| Formula | Space group | Functional | min. optical phonon freq. at Γ (imag. as negative) [cm^-1] |
|---|---|---|---|
| VGeSb | I4mm, No. 107 | PET-OMAD-S (machine-learned potential) | 140.6 |
| Al3PAsSb | C222, No. 21 | DFT (PBEsol) | 70.33 |